First-principles data

| formula | functional | spacing [Å] |
|---|---|---|
| Cd(0001) on Al2O3(01−12) (corundum structure) | r²SCAN+rVV10 | 2.67 |